compound	symmetry	functional	modulus of rigidity [GPa]	Young modulus [GPa]
Ca3GeSi2O9	P-1	r²SCAN	47	120
Mo5 W4	I4/mmm	r²SCAN	142	368
Cd1 O3 Zn2	Cmc21	r²SCAN+rVV10	29	82
BaLaN4	C2	r²SCAN	36	93